Calculated properties

tetragonal Ba$_2$SrHf$_3$O$_9$ (space group P4/mmm, No. 123) was studied in PBE (remark: doubtful), where its lowest q = 0 optical phonon frequency ν$_{opt}$ (minus sign if imaginary) equals 11.41 1/cm.